Simulation summary

With PBEsol+D3(BJ), we obtain for MgZnSe2 (space group P3m1) an electron band mass of 0.14 m₀.
With DFT-PBEsol, we obtain for GeSc₂TiO₆ (space group R3, rhombohedral) (-1% biaxial strain parallel to (0001)) (remark: doubtful) an electron band mass of 1.51 m₀.
With revPBE, we obtain for Sr₂AlTaO₆ (space group P4/mmm, tetragonal) (shear strain of +2.4% between the [001] and [100] directions) (remark: doubtful) an electron band mass of 0.43 m₀.
Calculations on AlGa₃O₆ (space group R3, rhombohedral) (-1.5% biaxial strain parallel to (0001)) with DFT-PBEsol yield an electron band mass of 0.26 m₀.
With GLLB-SC, we obtain for GaAlN₂ (space group Cm, monoclinic) (-1.2% biaxial strain parallel to (100)) an electron band mass of 0.26 m₀.
With DFT-PBEsol, we obtain for MgHg₂Zn₅Te₈ (space group P3m1, trigonal) (remark: doubtful: the gap is so narrow that the bands may be inverted) an electron band mass of 0.04 m₀.
With GFN1-xTB (tight binding), we obtain for B₃NP₂ (space group P3m1, trigonal) an electron band mass of 0.49 m₀.
Calculations on SrCaMg₄Sb₄ (space group P2/m, monoclinic) with DFT-PBEsol yield an electron band mass of 0.29 m₀.